| Formula | Space group | Case | Functional | Longest distance from N to its first shell of neighbours [Å] | Strain normal to the (001) plane [%] |
|---|---|---|---|---|---|
| Hf4ZrC2N3 | Imm2 | +3% biaxial strain in the (001) plane | PBE | 2.363 | -1.527 |